Calculated properties

According to SevenNet-0 (machine-learned potential), SrPt<sub>3</sub>Ag<sub>2</sub> [P6/mmm, hexagonal] has a cell volume per atom of 20 Å3/atom.

According to HSE06, BeAg₂GeTe₄ [I4̄2m] has a cell volume per atom of 29 Å3/atom.

At the HSE06 level, MgTiCuZn [F-43m, cubic] (under biaxial strain of +3% in the (110) plane) shows a cell volume per atom of 16 Å3/atom.

According to r²SCAN+SOC, Ca<sub>4</sub>Se<sub>2</sub>BrCl<sub>3</sub> [Cm, monoclinic] has a cell volume per atom of 29 Å3/atom.